First-principles data

r2SCAN gives Gd1 O1 Sn1 in P4/nmm, tetragonal a magnetic moment per atom of 2.33 μB per atom.